Calculated properties

formula, space group, case, method, remark, result
PtSSe (Se-Pt-S from the bottom) on HfS2 bilayer midway between AbC AbC and AbC BcA stacking, -, "sites lettered from the bottom, anions in capitals, strained to a common lattice", r2SCAN+rVV10, not checked against measurements, relative energy with respect to AbC AbC stacking 20.02 meV per unit cell; interlayer distance between facing atomic planes 3.230 angstrom; electrostatic potential jump from the vacuum below to the vacuum above -705.1 mV
wurtzite GaN, P63mc, "Sn-Mn pair (Sn_Ga–Mn_Ga), net spin 3 μB at charge +2 and 4 μB at charge +1", HSE06, the pair isn't bound at some charges; such values missed their lab check, free-to-bound emission linewidth at 0 K (electron capture in charge state +2) 0.48 eV
a Si dangling bond (backed by two Si and one O) with added S near the interface of HfO2/SiO2 on Si(001), -, "0.5 Å into the Si from interface 4, the lower (001) face of Si against SiO2", HISS, one site in one model; a lower structure may be missing; the passivant also bonds to other atoms; its rebonding leaves an atom further out short of a bond; its depth differs with its charge; the same calculation in HSE06 missed its lab check, 0/-1 trap level above the silicon valence band edge 0.49 eV
amorphous In-Ga-Zn oxide (In:Ga:Zn = 2:1:3), -, "In atom (bonded to 5 O at 2.06 to 2.28 Å), defect-free, quenched sample 5", r2SCAN, "such values missed their lab check, which had only other elements; a learned potential made the glass", ¹¹⁵In NQCC (C_Q) -191 MHz; asymmetry parameter of the nuclear quadrupole interaction 0.72
the aqueous cleavage of the Si-O bond of Si(CF3)(OH)2-OSiH3 (a cluster model of a low-k film or a silane's monolayer) by OH⁻, -, "3 further explicit waters, etchant at 1 mol/L, an alternative to the lowest path found, associative path", PBE0-D3(BJ)/SMD//B3LYP-D4, this method missed its lab check, Gibbs energy of activation at 25 °C taken as the largest increase from the reactants or any preceding minimum 54.7 kJ mol⁻¹
extra Sr atom in organosilicate glass (SiCOH) with one methyl group to three Si, -, "charge 0, mean over cells' lowest sites", r2SCAN+rVV10 on r2SCAN geometries, not checked against measurements; the glass is a bond-switching model, solution energy relative to bulk Sr -0.47 eV; solution energy with a gas-phase Sr atom as reference -2.44 eV
amorphous gallium-zinc oxide (2:1 Ga:Zn), -, "O atom (bonded to 2 Ga and 1 Zn; 3.07 Å from the defect) at an O vacancy holding one H (charge +1; as H on metal; the missing O was bonded to 2 Ga and 1 Zn; nearest metals Zn at 1.7 Å, Ga at 1.8 Å, Ga at 3.1 Å, Ga at 3.3 Å and Ga at 3.3 Å)", LAK on r2SCAN geometries, such values missed their lab check; a learned potential made the glass, ¹⁷O C_Q 3.73 MHz
bond scission in Si2H6* yielding SiH3SiH2* + H* on Si-terminated NiSi2(111) after adsorption of an additional 15.6 Si atoms nm⁻², -, 1.15 nm² cell, RPBE//rev-vdW-DF2, -, ETS − E(gas-phase reactant) 1.10 eV
α-cristobalite SiO2(101) slab with single (Q3) silanols at a coverage of 4.9 nm⁻², -, "O atom (in C4H9O2Sb; bonded to C and Sb; accepting an H bond from O; one of 2 alike) of the adsorbed product of the step O-Sb(OEt)2* + H → O-Sb(OEt)(OCHMe)* + H2 (earlier: Sb(OEt)3 binds at O-H and loses OEt as EtOH), coverage 0.61 per nm²", r2SCAN ΔSCF on r2SCAN+rVV10 geometries, not checked against measurements; the product may have lower forms, initial-state part of the O 1s shift (relative to O bonded to C and Sb in gaseous Sb(OEt)3) 0.91 eV
pristine Al(111) slab, -, "band of the skeletal bend at C bonded to O and Ru (mixed with the symmetric Ru-C stretch of C bonded to O and Ru; skeletal bend at Ru bonded to three Al and six C; the highest in wavenumber of 3 such; 2 modes per cell) at the reacting site after the step Ru(dmbd)(CO)3 → Ru(dmbd)(CO)2* + CO* (dmbd = 2,3-dimethylbutadiene), 1.1 nm² cell", rev-vdW-DF2, not checked against measurements; the product may have lower forms, surface-normal component of the infrared intensity per cell 19 km/mol
baddeleyite (ZrO2), -, "Ge-Al pair (Ge_Zr–Al_Zr), charge 0, spin 1/2, about C1 symmetry, nucleus: O with 1 Al at 1.96 Å and 2 Zr at 2.02 to 2.04 Å, 2.5 Å from the atom with the most spin", PBEsol on HSE06 geometries, "a lower, rearranged state exists", ¹⁷O Fermi contact term -6.20 MHz; anisotropic part b of the ¹⁷O hyperfine interaction (A∥ = a_iso + 2b) -11.1 MHz; oxygen-17 quadrupole coupling constant (QCC) -0.71 MHz; atomic spin population (Voronoi partitioning) 0.069 electrons
gaseous Al2(C5H10N)2(Me)4 in the saturated vapor over solid Al2(C5H10N)2(Me)4 (C5H10N has SMILES [NH-]C1CCCC1), -, "molecular crystal, space group P41212, 4 formula units per primitive cell", r2SCAN+rVV10//rev-vdW-DF2, the same calculation in rev-vdW-DF2 missed its lab check on differences between like compounds; melting and decomposition are ignored, yi at T_sat(1 Torr) 1
baddeleyite-type HfO2, -, "Lu-F pair (Lu_Hf–F_O), charge -1, spin 1/2, on the O site with 3 Hf at a mean 2.08 Å, about C1 symmetry, nucleus: Hf with 6 O at 2.07 to 2.28 Å and 1 F at 2.16 Å, with the most spin", DD-PBE0 on HSE06 geometries, -, atomic spin population (Voronoi partitioning) 0.278 electrons
W vacancy near the h-BN/monolayer WSe2 interface, -, "3.2 Å into the monolayer WSe2 from interface 2, at a site bonded to 6 Se", HSE06+D3(BJ), one site in one model; one charge is only metastable; includes a wider rearrangement of the stack; not converged with the cell's size; this method missed its lab check, "Et − EV (+1/0, ML WSe2) -0.01 eV; (+1/0) defect level below EC of 1L WSe2 1.76 eV; transition level above valence band of h-BN (+1/0) 1.52 eV; transition level below conduction band of h-BN (+1/0) 4.01 eV"
"GaAs(110) slab, initially bare, with O surface coverage of 8.9 atoms per square nanometre", -, "removal of one surface atom as GaO(g), 1.35 nm² cell", RPBE//r2SCAN+rVV10, "not checked against measurements; a rebuilt layer, which a real surface needn't reach; an upper bound", "energy cost of removal at the easiest site found, with any ligands abstracted from the surface 4.75 eV"
α-Ge, -, "Y substitutional, at the measured lattice, charge 0, spin 1/2, about C3v symmetry, nucleus: Ge with 4 Ge at 2.45 to 2.48 Å, 4.35 Å from the atom with the most spin, mean of 3 alike", r2SCAN on HSE06 geometries, this charge is never the stable one; probably depends on the cell's size; sensitive to the k-mesh, atomic spin population (Voronoi partitioning) 0.026 electrons